Calculated properties

β-Si$_{3}$N$_{4}$, complex of Si-site B and Si-site B, charge -1, spin 1/2, about Cs symmetry, nucleus: Si with 4 N at 1.73 to 1.81 Å, 1.81 Å from the atom with the most spin
functional: DD-PBE0 on HSE06 geometries
integrated spin magnetization in the atom's Voronoi volume: 0.005 electrons

Si, complex of a substitutional Zn dopant and Fe in an interstitial position, charge 0, spin 2, about Cs symmetry, nucleus: Si with 3 Si at 2.35 to 2.39 Å, 1 Zn at 2.47 Å and 1 Fe at 2.56 Å, 2.56 Å from the atom with the most spin, mean of 2 alike
functional: PBEsol on HSE06 geometries
integrated spin magnetization in the atom's Voronoi volume: 0.122 electrons

monoclinic ZrO$_{2}$ [#14], Zr interstitial, charge -1, spin 1/2, about C1 symmetry, nucleus: Zr with 7 O at 2.04 to 2.34 Å, 4.19 Å from the atom with the most spin
functional: DD-PBE0 on HSE06 geometries
integrated spin magnetization in the atom's Voronoi volume: -0.055 electrons

4H-SiC [#186], Si-site Cu, 4H polytype, charge 0, spin 3/2, on the hexagonal site of Si, about C3v symmetry, nucleus: Cu with 4 C at 2.01 to 2.02 Å, part of the defect and with the most spin
functional: r²SCAN on HSE06 geometries
integrated spin magnetization in the atom's Voronoi volume: 0.698 electrons

quartz (SiO$_{2}$) [#154], complex of O-site F and a Si vacancy defect, charge -2, spin 1/2, about C1 symmetry, nucleus: Si with 4 O at 1.61 to 1.62 Å, 4.23 Å from the atom with the most spin
functional: DD-PBE0 on HSE06 geometries
remark: HSE06, which gave the structure, may spread the hole too far
integrated spin magnetization in the atom's Voronoi volume: 0.001 electrons

rutile SnO$_{2}$, O-site N, charge +1, spin 1, about Cs symmetry, nucleus: Sn with 6 O at 2.06 to 2.08 Å, 3.6 Å from the atom with the most spin
functional: DD-PBE0 on HSE06 geometries
remark: this charge is never the stable one
integrated spin magnetization in the atom's Voronoi volume: -0.002 electrons

monoclinic HfO2 [P21/c], C on O's site next to a vacancy of O, charge +1, spin 1/2, on the O site with 4 Hf at a mean 2.20 Å and the O site with 3 Hf at a mean 2.08 Å, about C1 symmetry, nucleus: O with 4 Hf at 2.13 to 2.31 Å, 2.65 Å from the atom with the most spin
functional: r²SCAN on HSE06 geometries
remark: this charge is never the stable one
integrated spin magnetization in the atom's Voronoi volume: 0.070 electrons

α-Al2O3 [R-3c], Si on Al's site next to interstitial H, charge +1, spin 1/2, about C1 symmetry, nucleus: O with 1 Si at 1.84 Å, 3 Al at 1.91 to 2.01 Å and 1 H at 2.06 Å, 2.06 Å from the atom with the most spin
functional: r²SCAN on HSE06 geometries
remark: this charge is never the stable one
integrated spin magnetization in the atom's Voronoi volume: 0.043 electrons

monoclinic ZrHfO$_{4}$ [#7], complex of O-site F and H in an interstitial position, polar orthorhombic phase, Hf and Zr in alternate (001) planes, charge +1, spin 1/2, on the O site with 1 Hf and 2 Zr at a mean 2.11 Å, about C1 symmetry, nucleus: Hf with 7 O at 2.05 to 2.24 Å, 3.4 Å from the atom with the most spin
functional: r²SCAN on HSE06 geometries
remark: this charge is never the stable one
integrated spin magnetization in the atom's Voronoi volume: 0.021 electrons

zinc-blende SiGe, complex of a Ge vacancy defect and a Si vacancy defect, an ordered alloy, charge -3, spin 1/2, about C1 symmetry, nucleus: Ge with 3 Si at 2.42 to 2.44 Å, with the most spin
functional: PBEsol on HSE06 geometries
remark: sensitive to the k-mesh
integrated spin magnetization in the atom's Voronoi volume: 0.144 electrons

GaAs, complex of As-site N and an As vacancy defect, charge 0, spin 1/2, about C1 symmetry, nucleus: Ga with 4 As at 2.45 to 2.46 Å, 4.08 Å from the atom with the most spin
functional: HSE06
remark: this charge is never the stable one
integrated spin magnetization in the atom's Voronoi volume: 0.021 electrons
N$_{s}$↑ − N$_{s}$↓ in the atom's PAW sphere: 0.005 electrons
p-orbital spin population in the atom's PAW sphere: 0.009 electrons
d-orbital spin population in the atom's PAW sphere: 0.003 electrons

Si2N2O [Cmc21], F on O's site next to a vacancy of N, charge -1, spin 1/2, about C1 symmetry, nucleus: Si with 3 N at 1.75 to 1.77 Å and 1 Si at 2.51 Å, 2.51 Å from the atom with the most spin
functional: HSE06
integrated spin magnetization in the atom's Voronoi volume: 0.183 electrons
N$_{s}$↑ − N$_{s}$↓ in the atom's PAW sphere: 0.056 electrons
p-orbital spin population in the atom's PAW sphere: 0.063 electrons
d-orbital spin population in the atom's PAW sphere: 0.003 electrons